Calculated properties

According to DFT (r2SCAN), monoclinic (P21/c) Hf0.5Zr0.5O2 with Al on 3.12% of the cation sites and H on 1.56% of the anion sites (stress-free, one quasi-random Zr16Hf15AlO63H cell) has an orientationally averaged static dielectric constant, clamped cell of 18.4, a lowest principal low-frequency permittivity at constant strain, electronic plus ionic of 15.3, an intermediate principal component of the static permittivity tensor (clamped) of 19.2 and a largest principal static dielectric constant at fixed strain of 20.7.